Simulation summary

CaMnIn5 (space group P4/mmm); DFT-r2SCAN; density of states within about 0.4 eV of the Fermi energy 0.411 states/eV per atom; largest local magnetic moment (spin contribution) 3.865 μ_B
HfCu2Si2 (space group I4/mmm), (100) surface, 7.4 Å film; DFT (LDA); electron work function 4.66 eV
Cd3Hg2S2Te3 (space group Cm); Stillinger-Weber (force field); average volume per atom 30.0 Å³ per atom
ordered Hg0.5Zn0.5S (space group Pna2_1), (010) surface, film thickness 11.9 Å; r2SCAN+D4+SOC (remark: doubtful: it includes the strain energy of another functional's geometry); specific surface energy 0.44 J m⁻²
HfMo3S4Te2Se2 (space group Cm); DFT-HSE06 (remark: doubtful: it includes the strain energy of another functional's geometry); ΔH_mix relative to Hf2S2TeSe (Imm2) and Mo2S2TeSe (Imm2) 27.49 meV/atom
GaAlAsSb (space group P-4m2), Cu_{i}^0 defect, 32-atom simulation cell; DFT-r2SCAN; displacement d_max of the most displaced host atom 0.141 Å
cubic HgF2, In_{Hg} defect, 1 in every 16 substituted; DFT-PBEsol; substitutional energy -3.97 eV
Ba3Ag2 (space group R-3), Au_{Ag} defect, 1 in every 12 substituted; DFT-r2SCAN; cell length a 10.53 Å; lattice constant c 19.36 Å; average distance from the dopant site to its nearest neighbor 3.154 Å; relative change in mean atomic volume -0.689 %
CaIn2Zn4 (space group I4/mmm); DFT-r2SCAN; average volume per atom 20.4 Å³ per atom
TlAlMo2O8 (space group P-3m1), V_{Mo}^0 defect, 36-atom simulation cell; DFT-PBEsol; total spin magnetic moment of the cell 6 μ_B; largest local magnetic moment (spin contribution) 1.421 μ_B
CaPdIn2 (space group Cmcm), (001) surface, film thickness 15.5 Å; r2SCAN+SOC; electron work function 4.15 eV
HfZr3O8 (space group C222); DFT-HSE06; cell length a 5.654 Å; lattice parameter b 10.65 Å; lattice constant c 5.654 Å
β-WSi2, Rh_{Si} defect, 1 in every 18 substituted; SevenNet-l3i5+D3(BJ) (machine-learned potential); substitutional energy -0.05 eV
Pt2B (space group P6_3/mmc), Ag_{Pt} defect, 1 in every 16 substituted; SCAN+rVV10; density of states within about 0.4 eV of the Fermi energy 0.444 states/eV per atom
SrAg4Ge2 (space group Cmmm), (100) surface, film thickness 6.6 Å; DFT-r2SCAN; density of states within about 0.2 eV of the Fermi energy 0.424 states/eV per atom
K3H2GeNO3 (space group P-1), V_{H}^0 defect (site 2 of 2), 40-atom simulation cell; evGW0@r2SCAN; calculated largest energy gap near the Fermi level 4.104 eV; calculated E_LUMO − E_HOMO 4.104 eV